First-principles data

compound & case & method & remark & result \\
\hline
an O vacancy with added F near the interface of SiO2 on the polar faces of 4H-SiC & 5.0 Å into the amorphous SiO2 from interface 1, the Si face, (0001), of 4H-SiC against SiO2 & HISS & one site in one model; not checked against measurements & binding energy of F relative to a free F atom (positive if bound), charge state +1 before and after binding 7.75 eV; binding energy of F relative to a free F atom (positive if bound), charge state 0 before and after binding 4.81 eV; Eb(F) (free-atom reference, EF = EV of 4H-SiC, positive if bound) 6.72 eV; binding energy relative to an isolated F atom with the Fermi level at midgap of 4H-SiC (positive = bound) 5.66 eV; fluorine binding energy referenced to the isolated atom in the n-type limit (Fermi energy at the CBM of 4H-SiC, positive if favorable) 4.81 eV \\
defect complex of an oxygen vacancy and an added fluorine atom near the a-ZrO2/a-Al2O3 heterointerface & depth in a-Al2O3 = 5.2 Å, relative to interface 1 & DFT-HSE06 & one site in one model; a nearby site is lower; a lower state of another sort isn't counted; a lower structure may be missing; not checked against measurements & binding energy of F relative to a free F atom (positive if bound), charge state +2 before and after binding 5.15 eV; F binding energy with EF at the valence band edge of a-ZrO2 (free-atom reference, positive = bound) 6.05 eV; Eb(F) at EF = midgap of a-ZrO2 (vs. free F atom, Eb > 0 means bound) 6.95 eV \\